Computed values

compound & space group & case & theory & lattice constant a [Å] & lattice parameter c [Å] & mean distance between the dopant and its 4 nearest neighbours [Å] & relative variation of the volume per atom [%] \\
\hline
Ga₃AlN₂P₂ & P3m1 & S atom occupying a N lattice site (S_N) (next to 3 Al and 1 Ga), 1-in-8 replacement & GGA-PBEsol & 3.548 & 11.69 & 2.417 & 4.306 \\